Simulation summary

transition-state theory with Eckart tunneling on ωB97M-V//ωB97X-D3(BJ) gives the protolysis reaction WCl5(g) + CH3CH(CH3)OH(g) → W(CH3CH(CH3)O)Cl4(g) + HCl(g) (remark: this method missed its lab check on rates; overstated, as the saddle lies below the reactants; strong spin-orbit coupling is left out) a log10 k_HPL at 100 °C (k in cm³/molecule/s) of -12.7, a log10 k_HPL at 200 °C (k in cm³/molecule/s) of -13.2, a log10 k_HPL at 300 °C (k in cm³/molecule/s) of -13.5 and a log10 k_HPL at 400 °C (k in cm³/molecule/s) of -13.7.
r²SCAN-D4//ωB97X-D3(BJ) gives the gas-phase dissociative electron attachment e⁻ + WCl2(OH) → WCl(OH)⁻ + Cl (remark: not checked against measurements) a thermodynamic threshold energy at 0 K of 3.49 eV.
ωB97M-V/SMD//B3LYP-D4 with no outer waters gives the aqueous conversion of [CeF2(OH)(H2O)2] (distorted trigonal bipyramidal, doublet) to [CeF2(OH)(H2O)3] (octahedral, doublet) (water in the balanced reaction taken as liquid) (remark: not checked against measurements) a standard Gibbs free energy change at 25 °C of 2.9 kJ/mol.
HSE06 (relaxed in HSE06) + transition-state theory with r²SCAN prefactors gives an O vacancy in amorphous In-Ga-Zn oxide (In:Ga:Zn = 1:1:2) (mean over samples) (remark: a learned potential made the glass; not checked against measurements) an activation energy of the defect's diffusivity at charge +2, 100 to 400 °C of 1.22 eV.
transition-state theory on HSE06-D3(BJ)//r²SCAN+rVV10 predicts that the reaction O-Hf(MeCp)2(OMe)* + H2S → O-Hf(MeCp)2(SH)* + MeOH (co-reactant's ligand exchange; following O-H* + Hf(MeCp)2Me(OMe) → O-Hf(MeCp)2(OMe)* + CH4; the grafted Hf is bonded to one O of the surface) on hydroxylated α-cristobalite SiO2(101) with 4.9 single silanols per nm² (1.63 nm² surface cell) (remark: r2SCAN+rVV10 missed its lab check on barriers; a higher saddle may lie on the way) has a log10[k(300 °C)/s⁻¹], starting from the adsorbed state of 2.5 and a log10[k(400 °C)/s⁻¹], starting from the adsorbed state of 3.9.
transition-state theory on rev-vdW-DF2//r²SCAN+rVV10 gives the reaction OH* + aniline → NHPh* + H2O on native oxide of tungsten, modeled as amorphous WO3 with 4.1 OH per nm² (1.46 nm² surface unit cell, gas-phase pressure of 10 Pa) (remark: this method missed its lab check on sticking probabilities; an upper limit; from a constrained structure, not a true saddle; one patch of a glass that a learned potential made; with estimated vibrations) a log10(r_net / s⁻¹) per site at 150 °C, competing reactions neglected of -10.6, a log10(r_net / s⁻¹) per site at 250 °C, competing reactions neglected of -8.7, a log10(r_net / s⁻¹) per site at 350 °C, competing reactions neglected of -7.4 and a log10(r_net / s⁻¹) per site at 450 °C, competing reactions neglected of -6.5.
ωB97X-D3(BJ) predicts that gaseous IrH(C2H4)CpI has a dipole moment μ of 5.75 D.
r²SCAN+rVV10 gives the reaction Si-C + NH3 → Si-NH2 + H-C of one molecule with one Si-C bond in hydrogenated amorphous silicon carbide (a-SiC:H, 42 at.% H, Si40C44H60 cell) (one representative site: d(Si–C) = 1.88 Å, attacked Si neighbors 4 C, leaving C neighbors 2 H + 2 Si, ∠Si–C–X = 107°, 108°, 111° from this bond) (remark: this method missed its lab check on reaction energies; the glass is a bond-switching model) a reaction energy ΔE referenced to the isolated molecule and the bare glass, negative if favorable of 1.23 eV.